DFT results

Crystal & System & Functional & Remark & Result \\
\hline
slab model of the monoclinic Hf0.5Zr0.5O2 (001) surface (P21/c, free-standing, 6 cation layers) & Hf and Zr in alternate planes, with 2 H2O taken up on each face per 27 Å² cell & one-shot HSE06 on r2SCAN+rVV10 orbitals and geometries & not checked against measurements; sensitive to the arrangement of H; the k-mesh can miss a band edge & depth of the bulk conduction band minimum below the higher of the two surface vacuum levels 1.68 eV; electron affinity measured from the bulk EC to the lower of the two surface vacuum levels 1.43 eV \\
a free-standing (101) film of 2 cation layers cut from tetragonal (P42/nmc) ZrO2 & indexed on a 3.6 × 3.6 × 5.2 Å cell, with 4 H2O taken up on each face per 45 Å² cell & HSE06 on r2SCAN+rVV10 geometries & not checked against measurements; sensitive to the arrangement of H; the k-mesh can miss a band edge & electron affinity from the bulk CBM, averaged over both surfaces 1.04 eV \\
unsupported 12-cation-layer HfO2 (210) slab cleaved from the antipolar Pbca phase & indexed on a 10.0 × 5.2 × 5.0 Å cell, bare & one-shot HSE06 on r2SCAN+rVV10 orbitals and geometries & not checked against measurements; the k-mesh can miss a band edge & electron affinity from the bulk CBM, averaged over both surfaces 0.98 eV \\